low-density a-InGaZnO4 (ρ = 5.24 g/cm³), O atom (neighbours Zn at 1.89 Å (which has 3 O), In at 2.11 Å (5 O), In at 2.17 Å (5 O); 2.7 Å from the defect) at an O vacancy (charge 0; the missing O was bonded to 2 Ga and 1 Zn; nearest metals Ga at 1.4 Å, Ga at 1.6 Å, Zn at 2.2 Å, Ga at 3.3 Å and In at 3.3 Å) by r2SCAN with half a core hole (remark: such values missed their lab check; a learned potential made the glass) → O K-edge onset energy relative to that of the same atom in the defect-free cell -0.07 eV, change in oxygen K-edge X-ray absorption centroid energy from that of the same atom without the defect -0.17 eV
non-crystalline In–Ga–Zn oxide with [In]:[Ga]:[Zn] = 2:1:1, O atom (neighbours In at 2.08 Å (which has 5 O), In at 2.10 Å (4 O), In at 2.27 Å (4 O), In at 2.30 Å (5 O); 2.69 Å from the defect) at an O vacancy (charge 0; the missing O was bonded to 3 In and 1 Zn; nearest metals Zn at 1.5 Å, In at 2.1 Å, In at 2.1 Å, In at 2.6 Å and In at 3.5 Å) by r2SCAN with half a core hole (remark: such values missed their lab check; a learned potential made the glass; it may ionize in a larger cell) → O K-edge onset energy relative to that of the same atom in the defect-free cell -0.33 eV, change in oxygen K-edge X-ray absorption centroid energy from that of the same atom without the defect -0.28 eV
Ga-Zn-O in the amorphous phase (Ga:Zn at. ratio 1:5), O atom (neighbours Zn at 1.95 Å (which has 4 O), Zn at 1.97 Å (4 O), Zn at 1.99 Å (4 O), Zn at 2.01 Å (4 O); 2.16 Å from the defect) at an O vacancy (charge +2; the missing O was bonded to 4 Zn; nearest metals Zn at 2.1 Å, Zn at 2.4 Å, Zn at 2.5 Å, Zn at 2.5 Å and Zn at 3.0 Å) by LAK with a full core hole on r2SCAN geometries (remark: such values missed their lab check; a learned potential made the glass) → O K-edge onset energy relative to that of the same atom in the defect-free cell 0.05 eV, change in oxygen K-edge X-ray absorption centroid energy from that of the same atom without the defect -0.30 eV
In-Zn-O in the amorphous phase (In:Zn at. ratio 1:3), O atom (of a hydroxyl; neighbours Zn at 2.04 Å (which has 4 O), Zn at 2.07 Å (4 O), In at 2.31 Å (6 O); H at 1.005 Å; 1.01 Å from the defect) at interstitial H (charge +1; as a hydroxyl; nearest metals Zn at 2.2 Å, Zn at 2.5 Å, In at 2.7 Å, In at 2.8 Å and Zn at 2.8 Å) by LAK with a full core hole on r2SCAN geometries (remark: such values missed their lab check; a learned potential made the glass) → O K-edge onset energy relative to that of the same atom in the defect-free cell 1.74 eV, change in oxygen K-edge X-ray absorption centroid energy from that of the same atom without the defect 0.88 eV